Computed values

Compound & Symmetry & System & Method & ΔE$_{sub}$ [eV] \\
\hline
NiTi$_2$ & Fd$\bar{3}$m & $\mathrm{Ga_{Ni}}$ center, 1/8 substitution & r2SCAN+rVV10 & -0.1 \\